Computed values

formula  space group  theory  result
Rb2HfBr4Cl2  C2/m  r2SCAN+rVV10  electron effective mass 1.60 m₀
Bi2 Ce1 Cs2 S6  C2/m, #12  r2SCAN+rVV10  mean atoms-in-molecules (AIM) charge on Cs 0.82 e; mean atoms-in-molecules (AIM) charge on Ce 1.96 e; mean atoms-in-molecules (AIM) charge on Bi 1.38 e; mean atoms-in-molecules (AIM) charge on S -1.06 e
Mn1 P3  Pnma, #62  DFT-r2SCAN  bulk elastic modulus 110 GPa
Ag2 In4 La3  C2/m, #12  DFT-r2SCAN  formation enthalpy -0.60 eV per atom
L10 CuAu  P4/mmm  DFT-r2SCAN  Im ε_inter at ħω = 0.5 eV 13; Im ε_inter at ħω = 0.75 eV 11; Im ε_inter at ħω = 1 eV 5.2; Im ε_inter at ħω = 1.25 eV 2.5; Im ε_inter at ħω = 1.5 eV 1.9; Im ε_inter at ħω = 2 eV 7.0
I6 Mg1 U1  P-31m, #162  r2SCAN+rVV10  hull distance 18 meV/atom; cohesive energy per atom 3.17 eV per atom; crystal density 5.14 g/cm³; formation energy E_f calculated with spin–orbit coupling (SOC) -1.089 eV per atom
Ce2 K3 Na1 O6  C2/m, #12  r2SCAN shifted to the HSE06 gap  long-wavelength refractive index 1.85; high-frequency dielectric constant 3.42; refractive index n (λ = 589 nm) 1.89; double refraction at long wavelengths 0.100; birefringence at 589 nm 0.116; constringence 27
F9 Mn2 Pb1 Rb3  P-3m1, #164  DFT-HSE06  maximum absolute site-projected moment within Mn spheres 4.24 μB
Au1 In1 Pt2  I4/mmm, #139  DFT-r2SCAN  total DOS at the Fermi energy calculated with SOC 0.27 per eV per atom
Ir1 Ti4 Zn1  P4/mmm, #123  DFT-r2SCAN  mean atoms-in-molecules (AIM) charge on Ti 0.73 e; mean atoms-in-molecules (AIM) charge on Ir -1.83 e; mean atoms-in-molecules (AIM) charge on Zn -1.10 e
FrMnF4·2H2O  C2/c  r2SCAN+U  electron effective mass 35.00 m₀
Y2Ir3Si  R-3m  DFT-r2SCAN  mean ε2 over 800–2500 nm (interband only, no Drude term) 41
scheelite-type CsRuO4  I41/a  DFT-r2SCAN  mh* (ab plane) 30 m₀
Br6 Cr1 Rb4  P4/mnc, #128  r2SCAN+U+rVV10  on-site magnetic moment m_Cr 3.58 μB
Rh5 V4  I4/mmm, #139  DFT-r2SCAN  mean V Bader volume 10.9 Å^3; mean Rh Bader volume 15.8 Å^3
Cr1 Na1 O5 V1  C2/c, #15  r2SCAN+U  shortest V–O bond length 1.71 Å; shortest Cr–O bond length 1.80 Å; shortest Na–O bond length 2.38 Å